DFT results

## barylite-1O (BaBe<sub>2</sub>Si<sub>2</sub>O<sub>7</sub>), native oxygen interstitial (O<sub>i</sub>), in the growth that favours it most
r²SCAN with HSE06 band edges results
formation energy with Fermi level at valence band top (charge +2): 1.65 eV
formation energy with Fermi level at valence band top (charge +1): 2.05 eV
formation energy with Fermi level at valence band top (charge 0): 3.27 eV
formation energy with Fermi level at valence band top (charge -1): 6.75 eV
formation energy with Fermi level at valence band top (charge -2): 10.26 eV

## HfMn2Pt9 [P4/mmm], neutral Hf vacancy, Hf-rich
DFT (r2SCAN) results
defect formation energy: 5.24 eV

## Sr6CaHf(BO3)6 [R-3], self-trapped hole
DFT (r2SCAN) results
trapping energy: 1.06 eV
level above valence band: 2.54 eV
distortion energy: 1.48 eV

## K(IF<sub>5</sub>)<sub>2</sub>(HF<sub>2</sub>) [I4/mcm], pair of F_I and I_F antisite defects, charge: 0
DFT (r2SCAN) results
energy to exchange two nearby atoms: 0.89 eV

## Bi3In5S12 [C2/m], Mg on In's site, site 2c at 0 0 0.5
hybrid DFT (HSE06) results
transition level above valence band (+1/-1): 0.17 eV
transition level below conduction band (+1/-1): 1.92 eV

## (113)-oriented ordered Ge<sub>0.0625</sub>Si<sub>0.9375</sub> surface [P-1], outermost layer GeSi<sub>15</sub>, subsurface GeSi<sub>15</sub>, from the bulk band edges
DFT (r2SCAN) results
ionization potential: 5.03 eV

## monoclinic HfO<sub>2</sub> [P2<sub>1</sub>/c], sulfur on the oxygen site neighboring magnesium on the hafnium site (S<sub>O</sub>–Mg<sub>Hf</sub>)
PBE0 results
remark: Mg_Hf–S_O(+4) may not be converged
binding energy (positive if they attract) (Mg_Hf(0) + S_O(+4) → Mg_Hf–S_O(+4)): 4.26 eV

## Cu2MgSnSe4 [I-4], Sn on Mg's site
r²SCAN with HSE06 band edges results
remark: further charges may be stable
unpaired electrons (charge +2): 0.00
unpaired electrons (charge +1): 1
unpaired electrons (charge 0): 0.00

## SrSn(PO<sub>4</sub>)<sub>2</sub> [C2/c], antimony on the tin site (Sb<sub>Sn</sub>)
hybrid DFT (HSE06) results
transition level above valence band (+1/-1): 3.56 eV
transition level below conduction band (+1/-1): 2.27 eV

## Y2MoO5 [Pnma], neutral Y vacancy, Y-rich
r²SCAN+U results
change of net moment: -3 μB

## orthorhombic LaInO3 [Pnma]
DFT (r2SCAN) results
energy of formation: -2.80 eV per atom

## Bi<sub>3</sub>SbO<sub>7</sub> [P-1], small hole polaron
DFT (r2SCAN) results
trapping energy: 0.48 eV
level above valence band: 1.18 eV
distortion energy: 0.70 eV
hopping barrier: 0.11 eV